AgHS (Aem2) / HISS / calculated minimum vertical band gap: 3.848 eV
Cd3PCl3 (Pm) / r²SCAN / calculated minimum vertical band gap: 1.617 eV
NiAs-type magnesium selenide / r²SCAN / calculated minimum vertical band gap: 3.263 eV; vs lab value: MgSe (zinc blende, F-43m): band gap = 4.05 eV (300 K)
ZrHf2S2Se4 (C2/m), -1% biaxial strain in the (001) plane / DD-RSH-CAM / calculated minimum vertical band gap: 1.500 eV
Zn6S2TeSe3 (P1), -0.75% uniaxial strain along [001] / DD-RSH-CAM / calculated minimum vertical band gap: 2.968 eV
K3Rb3TeS2Se3 (R3), +1.5% uniaxial strain along [1-100] / LDA / calculated minimum vertical band gap: 0.903 eV
LaK2RbCl6 (R3) / HSE06 / calculated minimum vertical band gap: 6.697 eV
SeS (P1), -1.5% biaxial strain in the (010) plane / HSEsol / calculated minimum vertical band gap: 2.901 eV